CaPt7Bi2P2 (I4/mmm), neutral calcium on the bismuth site, 24-atom supercell, referenced to the pure elements by SevenNet-0 (machine-learned potential) -> defect formation energy -1.53 eV
Mg2HgZn3S6 (Cm), neutral Zn vacancy (site 3 of 3), 36-atom cell, from the pure elements by LDA (remark: doubtful: it includes the strain energy of another functional's geometry) -> defect formation energy 3.92 eV